Calculations on the initial uptake of bis(cyclopentadienyl)ruthenium after the inhibitor ethanol (100 Pa; a full layer wherever it stays) on uncovered TiN(100) compared with amorphous SiO2 having an OH density of 4.1 nm⁻² (precursor gas at 10 Pa) with transition-state theory on r2SCAN+rVV10 (no better than guessing on published processes) (remark: this method missed its lab check on sticking probabilities; first steps on ideal surfaces, not a film's selectivity; one patch of a glass that a learned potential made; the slab has a lower form; this approach missed its lab check on selectivity; uptake on TiN(100) may be too low) yield a log10(rate on TiN(100) / rate on SiO2) at 150 °C of -15.0, a log10(rate on TiN(100) / rate on SiO2) at 250 °C of -12.9 and a log10(rate on TiN(100) / rate on SiO2) at 350 °C of -11.5.